Simulation summary

Calculations on Mg3Hf4Zr2N3 (P-1, #2) with DFT-LDA (remark: doubtful: it includes the strain energy of another functional's geometry) yield an enthalpy of formation of -1.18 eV per atom.

Calculations on CuSiPS (R3m, #160) with PET-OMAD-S (machine-learned potential) yield an enthalpy of formation of -0.38 eV per atom.

Calculations on CsInSe2 (I-4m2, #119) with MACE-MPA-0 (machine-learned potential) yield an enthalpy of formation of -0.91 eV per atom.

With r2SCAN-L, we obtain for Nb2Ni3Co (R-3m, #166) (remark: doubtful: it includes the strain energy of another functional's geometry) an enthalpy of formation of -0.15 eV per atom.

With PET-OMat-S (machine-learned potential), we obtain for Au2AgIn (I4/mmm, #139) an enthalpy of formation of -0.14 eV per atom.

Calculations on YZr3N4 (Cmmm, #65) with MACE-MPA-0 (machine-learned potential) yield an enthalpy of formation of -1.75 eV per atom.

Calculations on BaSnPbO3 (Cc, #9) with GGA-PBEsol yield an enthalpy of formation of -1.77 eV per atom.

With HSE, we obtain for Rb2NaBaF6 (Fm-3m, #225) an enthalpy of formation of -2.64 eV per atom.

With MS1, we obtain for Mg2HfZrN4 (P2/m) an enthalpy of formation of -1.48 eV per atom.

Calculations on HfFe2Pd9 (P-3m1, #164) with r²SCAN (remark: not the ground state) yield an enthalpy of formation of -0.39 eV per atom.

Calculations on WMoRh2 (P4/mmm, #123) with RPA@r2SCAN (remark: doubtful: it includes the strain energy of another functional's geometry) yield an enthalpy of formation of -0.16 eV per atom.

With r²SCAN, we obtain for BaCuGe (P-6m2) an enthalpy of formation of -0.42 eV per atom.

Calculations on AgCuSn2 (P4/mmm, #123) with r2SCAN+SOC yield an enthalpy of formation of 0.24 eV per atom.

With r2SCAN+D3(BJ), we obtain for Li2LaYTe4 (P2/m, #10) (remark: doubtful: it includes the strain energy of another functional's geometry) an enthalpy of formation of -1.57 eV per atom.

Calculations on W4Si3Ge5 (Imm2, #44) with BLYP (remark: doubtful: it includes the strain energy of another functional's geometry) yield an enthalpy of formation of 0.30 eV per atom.

Calculations on In6P5As (P-4m2, #115) with DFT-LDA (remark: doubtful: it includes the strain energy of another functional's geometry) yield an enthalpy of formation of -0.21 eV per atom.

With AM05, we obtain for Cr2WNi9 (P-3m1, #164) (remark: doubtful: it includes the strain energy of another functional's geometry) an enthalpy of formation of 0.00 eV per atom.

With GGA-PBEsol, we obtain for Pb5ZnS3Se3 (R3, #146) an enthalpy of formation of -0.38 eV per atom.

Calculations on La3YAl8 (P3m1, #156) with PET-OMat-S (machine-learned potential) yield an enthalpy of formation of -0.50 eV per atom.

Calculations on Bi2Sb2SeSTe4 (P2/m, #10) with rev-vdW-DF2 (remark: doubtful: it includes the strain energy of another functional's geometry) yield an enthalpy of formation of -0.25 eV per atom.

With MS-PBEl, we obtain for CdLa2VO6 (R-3, #148) (remark: doubtful: it includes the strain energy of another functional's geometry) an enthalpy of formation of -2.64 eV per atom.

With DFT-LDA, we obtain for SnSi3 (Imm2, #44) (remark: doubtful: it includes the strain energy of another functional's geometry) an enthalpy of formation of 0.13 eV per atom.

With AM05, we obtain for In3AlN3Sb (R3m) an enthalpy of formation of -0.13 eV per atom.

Calculations on Cd3Zn2Se2Te3 (R3m, #160) with MACE-MPA-0+D3(BJ) (machine-learned potential) yield an enthalpy of formation of -0.45 eV per atom.